| compound | symmetry | system | method | remark | result |
|---|---|---|---|---|---|
| conversion of adsorbed Rh(CH3)(PF3)2 and adsorbed hydrogen into adsorbed Rh(PF3)2 and adsorbed CH4 on Rh(100) | - | - | harmonic transition-state theory on rev-vdW-DF2 | this method missed its lab check on barriers; a bond is so stretched that an adsorbate may be little more than its pieces; the barrier may be far too high, as the path may not begin at the reactant's lowest pose | log10 of the forward rate coefficient in s⁻¹ per surface site at 200 °C, for unit coverages of the reactants 5.4; log10 of the forward rate coefficient in s⁻¹ per surface site at 300 °C, for unit coverages of the reactants 6.8; log10 of the forward rate coefficient in s⁻¹ per surface site at 400 °C, for unit coverages of the reactants 7.8 |
| amorphous indium gallium zinc oxide with an atomic ratio of In:Ga:Zn = 3:1:1 | - | 13 non-hydroxyl O atoms (those within 4 Å of the defect) at interstitial H (charge -1; as a hydroxyl; nearest metals Ga at 2.5 Å, In at 2.6 Å, In at 2.6 Å, Ga at 2.6 Å and In at 3.1 Å) | DFT-r2SCAN | not checked against measurements; a learned potential made the glass; metals trap two of the electrons, and in HSE06 such forms are almost never as stable as charge +1; without the cell's charged background, about 0.2 eV higher per unit of positive charge | mean initial-state ΔE_B(O 1s) relative to the same atoms with no defect 0.29 eV |
| fragmentation of adsorbed CH3N(CH3)CHCH2 into N(CH3)2 and CH2CH adspecies on Al-terminated NiAl(100) | - | - | harmonic transition-state theory on optB88-vdW//rev-vdW-DF2 | the same calculation in rev-vdW-DF2 missed its lab check on barriers | decadic logarithm of the forward rate coefficient in s⁻¹ at 200 °C 5.4; decadic logarithm of the forward rate coefficient in s⁻¹ at 300 °C 6.9; decadic logarithm of the forward rate coefficient in s⁻¹ at 400 °C 8.1; common logarithm of the rate constant of the back reaction in s⁻¹ per site, at 300 °C and unit coverages 0.8; log10 of the reactive sticking coefficient at 300 °C 0.0 |
| wurtzite gallium mononitride | P63mc | complex of a Ca dopant on a Ga site and a S dopant on a N site, lowest formation energy configuration for each q | DFT-r2SCAN | not checked against measurements | E(0/+1) - E_VBM 0.02 eV; pressure coefficient of ε(+1/0) − E_V -1 meV/GPa; pressure coefficient of E_C − ε(+1/0) 37 meV/GPa |
| amorphous indium gallium zinc oxide with an atomic ratio of In:Ga:Zn = 1:4:1 | - | O atom (bonded to 2 In and 1 Ga; 3.68 Å from the defect) at an O vacancy (charge 0; the missing O was bonded to 3 Ga; nearest metals Ga at 1.4 Å, Ga at 1.7 Å, Ga at 2.0 Å, Ga at 3.3 Å and Ga at 3.7 Å) | DFT-r2SCAN | such values missed their lab check; a learned potential made the glass; includes a lasting rearrangement of the glass; the sign means little, as η is near 1 | electric quadrupole coupling constant C_Q of the O-17 nucleus 3.23 MHz; quadrupolar asymmetry 1 |
| baddeleyite-type hafnium(IV) oxide | - | Pd dopant on a Hf site, charge +2, spin 1, about C1 symmetry, nucleus: O with 3 Hf at 2.03 to 2.19 Å, 2.7 Å from the atom with the most spin | DFT-HSE06 | - | net p-electron spin within the atom's projector augmented-wave sphere 0.061 electrons |
| 4H-carborundum | - | complex of a Ga dopant on a Si site and interstitial C, 4H polytype, charge +1, on the Si site with 4 C at 1.89 to 1.90 Å and the C site with 4 Si at 1.89 Å, atom: Si with 4 C at 1.85 to 1.87 Å, 2.6 Å from the defect | r2SCAN ΔSCF | such values missed their lab check; the frozen core may make Si's shifts 10 to 20% too large | silicon 2p core-electron binding energy minus its value at the same site in the defect-free lattice 0.82 eV; Si 2p binding energy minus its site-averaged value in the defect-free lattice 0.84 eV; initial-state contribution to the Si 2p core-level shift relative to the same site in the perfect crystal 0.84 eV; final-state contribution to the Si 2p core-level shift relative to the same site in the perfect crystal -0.02 eV |
| a-GeS2 | - | reaction Ge-S + H2 → Ge-H + H-S of one molecule with one Ge-S bond, 3 typical bonds, averaged | PBE0-D3(BJ) on r2SCAN+rVV10 geometries | barely checked against measurements; a learned potential made the glass; probably about 0.2 eV too low, to judge by coupled cluster on molecules | E(TS) − E(free molecule) − E(empty glass) 2.06 eV; reaction barrier measured from the molecule's most stable state beside the bond 2.06 eV |
| the gas-phase ligand exchange RhCl(CO)2 + In(CH3)3 → Rh(CH3)(CO)2 + In(CH3)2Cl | - | - | ωB97M-V//ωB97X-D3(BJ) | not checked against measurements | ΔH_rxn at 298 K -23.1 kJ/mol; reaction Gibbs energy Δ_rG at 100 °C and 1 bar -22.2 kJ/mol; reaction Gibbs energy Δ_rG at 200 °C and 1 bar -22.1 kJ/mol; reaction Gibbs energy Δ_rG at 300 °C and 1 bar -21.9 kJ/mol; reaction Gibbs energy Δ_rG at 400 °C and 1 bar -21.8 kJ/mol |
| the reaction Ru(C2H5)F4* → Ru(C2H4)F4* + H* on Al/Ru-terminated RuAl(110) | - | - | harmonic transition-state theory on r2SCAN+rVV10//rev-vdW-DF2 | the same calculation in rev-vdW-DF2 missed its lab check on barriers; the slab's lower magnetic state isn't used | decadic logarithm of the forward rate coefficient in s⁻¹ at 200 °C 2.0; decadic logarithm of the forward rate coefficient in s⁻¹ at 300 °C 3.8; decadic logarithm of the forward rate coefficient in s⁻¹ at 400 °C 5.1; common logarithm of the rate constant of the back reaction in s⁻¹ per site, at 300 °C and unit coverages -0.7 |
| quartz (silicon(IV) oxide) | P3221 | complex of a Mg dopant on a Si site and a vacancy on the O sublattice, total magnetic moment 0 μB for q = +2 and 1 μB for q = +1, metastable configuration at q = +1 | DFT-r2SCAN | it has rearranged away from the named sites; an unsure charge correction | configuration-coordinate difference ΔQ between the q = +2 and q = +1 equilibrium geometries 9.39 amu^½ Å; largest single-atom relaxation between charge states +2 and +1 1.13 Å |
| inward hopping of N at the Si termination of TaSi2(10-12) | - | initial state: most stable surface site, final state: most stable subsurface site down to 2.15 Å, moving atom: the most weakly adsorbed of 5 N per cell (4.9 nm⁻²), others remain adsorbed | r2SCAN+rVV10 on rescaled rev-vdW-DF2 geometries | not checked against measurements | overall energy barrier without zero-point correction 1.06 eV |